Computed values

With HSE06, we obtain for Ir2AuTe4 [Fd-3m] a density of states N(E) averaged over approximately E_F ± 0.4 eV of 0.313 states/eV per atom.
Calculations on Fe(Ni) (site 3 of 3) in Co3Ni5 [Cmmm] (1 in 20) with r2SCAN+rVV10 yield a density of states N(E) averaged over approximately E_F ± 0.4 eV of 0.918 states/eV per atom, a spin polarization ratio near the Fermi energy of -70.40 %, a total magnetic moment per cell of 39.16 μB and a maximum site-projected spin moment of 3.016 μB.
Calculations on Mg6CuGa2 [P-62m] with r²SCAN yield a density of states N(E) averaged over approximately E_F ± 0.4 eV of 0.342 states/eV per atom.
With PBEsol, we obtain for neutral Ru(Mn) (site 2 of 4) in NbMn8Ru3 [P3m1] (36-atom cell) a density of states N(E) averaged over approximately E_F ± 0.4 eV of 1.132 states/eV per atom.